Computed values

[HSE] α-Al2O3 in R-3c, C on O's site next to Cl on O's site, in its lowest form at each charge (remark: not checked against measurements): donor level (+1/0) above E_v = 3.55 eV, pressure dependence of the (+1/0) level above E_V, d(E_T − E_V)/dP = 8 meV/GPa, rate of change with pressure of E_C − E_T for the (+1/0) level = 43 meV/GPa